Computed values

- Hf1 O4 Zr1 (space group Pc), gallium–vacancy complex (Ga_Hf–v_O), polar orthorhombic phase, Hf and Zr in alternate (001) planes, charge 0, spin 1/2, on the O site with 2 Hf and 1 Zr at a mean 2.11 Å, about C1 symmetry, nucleus: O with 1 Hf at 2.03 Å and 2 Zr at 2.04 to 2.13 Å, 2.75 Å from the atom with the most spin: HSE06 (remark: this charge is never the stable one) p-orbital spin population in the atom's PAW sphere 0.015 electrons
- o-HfO2 (space group Pca2_1), carbon–vacancy complex (C_O–v_O), charge +3, spin 1/2, on the O site with 3 Hf at a mean 2.10 Å and the O site with 4 Hf at a mean 2.18 Å, about C1 symmetry, nucleus: O with 1 C at 1.40 Å and 3 Hf at 2.07 to 2.61 Å, 1.4 Å from the atom with the most spin: HSE06 (remark: the electron may be partly the host's own) p-orbital spin population in the atom's PAW sphere 0.076 electrons